Computed values

Cu substituting for Si at the (101) twin boundary in MnP-type NiSi, substituting for Si 3.2 Å from the boundary plane, one solute atom per 1.01 nm² by r²SCAN (remark: not checked against measurements) → segregation energy from a substitutional site in bulk NiSi (negative if bound) -0.11 eV